Task: estimate the hybrid DFT (HSE06) result for the complex formed by C incorporated on the O sublattice and a Li interstitial (C_O–Liᵢ) in β-gallium oxide (#12) (charge 0, spin 1/2, on the O site with 4 Ga at a mean 2.01 Å, about C1 symmetry, nucleus: Ga with 5 O at 1.89 to 2.14 Å, 1 C at 2.00 Å and 1 Li at 2.27 Å, 2.0 Å from the atom with the most spin) (remark: this charge is never the stable one; the isotropic part lacks core polarization).
Answer: ⁶⁹Ga A-tensor eigenvalue of least magnitude -112 MHz, intermediate-magnitude principal value of the ⁶⁹Ga hyperfine tensor -119 MHz and ⁶⁹Ga principal hyperfine coupling constant (largest in magnitude) -121 MHz